With a mean-field microkinetic model on r2SCAN+rVV10//rev-vdW-DF2 (worse than guessing on published processes), we obtain for thermal ALD of Rh on Rh(100) from Rh(cod)Cp, then H2 (doses: 10 Pa for 2 s then 100 Pa for 10 s, with 5 s purges, cod: 1,5-cyclooctadiene) (remark: this model missed its lab check; the model has no sink for the precursor's carbon, so any that stays limits growth; self-limited growth) a net Rh GPC at 300 °C of 0.15 atoms/nm² and a net Rh GPC at 400 °C of 0.39 atoms/nm².